Calculated properties

* rhombohedral GaInPSb in R3m, #160, under uniaxial strain of +3% in the [11-20] direction, other dimensions fixed: SevenNet-l3i5+D3(BJ) (machine-learned potential) elastic strain energy 5.606 meV atom⁻¹, σ (uniaxial, tension positive) 2.173 GPa
* orthorhombic HgLi2SiS2Se2 in Ama2, #40: PET-OMat-S (machine-learned potential) bulk modulus 34 GPa